Simulation summary

## CuPt-ordered In₀.₅Al₀.₅P, -3.6% (0001) biaxial strain, out-of-plane dimension fixed
GGA-PBEsol results
average electron effective mass: 0.31 m₀

## ZrPtS4 (P3m1)
GGA-PBE results
average electron effective mass: 0.59 m₀

## wolframite-type MgWO4 (P2/c), +1.6% biaxial strain in the (100) plane, other dimensions held
r²SCAN results
average electron effective mass: 2.35 m₀

## Sc3InAlN5 (Cm), on the lattice of Sc3GaAlN5
GGA-PBEsol results
average electron effective mass: 0.46 m₀

## trigonal Cu₂ScGaO₄ (P3̄m1)
LDA results
average electron effective mass: 0.47 m₀

## ScAlN2 (R-3m)
vdW-DF-cx results
average electron effective mass: 0.36 m₀

## rhombohedral BiInSe₂Te (R3m)
LDA (VWN) results
remark: doubtful: the gap is so narrow that the bands may be inverted
average electron effective mass: 0.18 m₀

## CrO (P42/mmc), +0.8% biaxial strain in the (001) plane
r²SCAN results
average electron effective mass: 0.97 m₀

## rhombohedral GaInO₃ (R32), uniaxially strained by +1.5% along [0001]
GGA-PBEsol results
average electron effective mass: 0.18 m₀

## ordered TiS₀.₅Se₁.₅, atomically thin sheet, same cell size and shape as Sn₂SSe₃
r²SCAN+rVV10 results
remark: doubtful
average electron effective mass: 1.26 m₀

## LiGaO2 (Pna21), +0.5% biaxial strain in the (010) plane
GGA-PBE results
average electron effective mass: 0.40 m₀

## InGa3Se3S (P3m1), +1% uniaxial strain along [0001]
LDA results
average electron effective mass: 0.11 m₀

## monoclinic TiSiN₂O (Cc), at 4 GPa
vdW-DF-C09 results
average electron effective mass: 2.20 m₀

## tetragonal lead metastannate (PbSnO₃) (I4/m)
PBEsol+U results
average electron effective mass: 0.51 m₀

## ScAlSb2 (P3m1)
GGA-PBE results
average electron effective mass: 0.86 m₀

## monoclinic GaAlO₃, -3% (001) biaxial strain
GGA-PBEsol results
average electron effective mass: 0.32 m₀

## SnGeSb₄Te₈, atomically thin sheet, uniaxial strain εxx = -1%, x ∥ shortest lattice vector
rev-vdW-DF2 results
average electron effective mass: 0.11 m₀

## rhombohedral TiSi₃O₈ (R3m), strained +1.12% in shear between [0001] and [11̄00]
GGA-PBE results
remark: doubtful
average electron effective mass: 4.29 m₀

## tetragonal hafnium germanate (HfGeO₄) (P4̄2₁m)
GGA-PBEsol results
average electron effective mass: 0.42 m₀

## rhombohedral HfGeSi₄N₈ (R3m), -3% (101̄0) biaxial strain, out-of-plane dimension fixed
r²SCAN results
average electron effective mass: 0.40 m₀

## hexagonal Ba₃SSe₂ (P6̄m2)
PBE+D3 results
average electron effective mass: 0.70 m₀

## tetragonal CaMgNH (I4̄m2), same cell size and shape as CaMgNF
WC results
average electron effective mass: 0.42 m₀

## trigonal PbZnI₄ (P3m1)
optB88-vdW+U results
average electron effective mass: 0.46 m₀

## cubic RbPbI3 (Pm-3m)
GGA-PBE results
average electron effective mass: 0.18 m₀

## hexagonal MoSSe (P6̄m2), -2.25% (0001) biaxial strain
PBE+D3(BJ) results
average electron effective mass: 0.47 m₀

## hexagonal Sc₅AlN₆ (P6̄m2)
GGA-PBE results
average electron effective mass: 0.45 m₀

## monoclinic MgCdZn₂O₄ (Pm)
PBE+D3 results
average electron effective mass: 0.17 m₀

## Mo4S7Se (P3m1), -0.5% biaxial strain in the (0001) plane
optB88-vdW results
average electron effective mass: 0.62 m₀

## monoclinic Pb₂Zn₂SSe₃ (Pm)
PBE+SOC results
average electron effective mass: 0.28 m₀

## orthorhombic NaLiAl₂Se₄ (C222₁)
optB88-vdW results
average electron effective mass: 0.26 m₀

## chalcopyrite-type LiPN₂
r²SCAN results
average electron effective mass: 0.45 m₀

## orthorhombic BaSrZrTiO₆ (Pmm2)
GGA-PBE results
average electron effective mass: 0.67 m₀